r2SCAN+rVV10 gives Pt/wurtzite ZnO(10-10) (single adatom, bare surface) a distance to the nearest O atom (at the easiest hop's saddle) of 1.91 Å, a height above the clean surface's outermost atom (at the easiest hop's saddle) of 0.98 Å, a Bader charge (at the easiest hop's saddle) of -0.10 e and a magnitude of its Hirshfeld spin moment (at the easiest hop's saddle) of 0.00 μB.